compound	space group	case	theory	remark	average electron effective mass [m_0]
orthorhombic Ba₅O₁₄SrTi₄	Amm2	-	DFT (r2SCAN)	-	0.68
zircon-type O₄ScV	-	-	DFT-PBEsol	-	1.04
orthorhombic AlAs₂Ga₂P	Imm2	-	DFT-PBEsol	doubtful	0.08
orthorhombic HKSn	Ama2	-	SCAN	-	0.46
monoclinic Hf₃S₂Se₆Zr	Pm	-	HISS	-	0.51
monoclinic Cu₂SSe₃SiZn	Cm	-	r²SCAN+rVV10	-	0.15
monoclinic SSeTeZn₃	Cc	-	vdW-DF-cx	-	0.11
monoclinic Cu₂S₃Zr	P2₁/m	-	r²SCAN+D3(BJ)-ATM+SOC	-	0.77
orthorhombic Cd₂S₄SeZn₃	Imm2	-	DFT (LDA)	-	0.12
SiP	R3m	sheet, 1 layer	DFT (r2SCAN)	-	0.24
hexagonal LuO₆ScY₂	P6̄m2	-	DFT-PBEsol	-	0.93
orthorhombic BaHf₂O₆Pb	Imm2	-	DFT (r2SCAN)	-	0.42
orthorhombic BeS₂Zn	Pmc2₁	-	mTASK	-	0.38
rhombohedral BiO₆SbSr₂	R3	-	DFT-PBEsol	-	0.97
ScInSnF6	P3	-	vdW-DF-C09	-	0.79
tetragonal BaO₅PbSr₂	P4̄2m	-	MS1	-	0.43
Mg6S5Se	C2/m	-	HSE12s	doubtful	0.33
orthorhombic ClOSc	Pmmn	2D form, 1 monolayer	HSE06+D3	-	1.21
RbSnCl2I	P-1	-	DFT (r2SCAN)	doubtful	0.29
rhombohedral AlGaO₆Sc₂	R3̄	-	DFT-PBEsol	-	1.82
CaGa2SiN4	I-42m	-	DFT (LDA)	-	0.24
Ba2CN2Br2	C2/m	-	DFT (r2SCAN)	-	0.44
monoclinic Al₃AsInSb₃	Cm	-	DFT (LDA)	-	0.07
tetragonal CoIrNb₂Pb₂	P4̄m2	-	DFT-PBEsol	-	0.31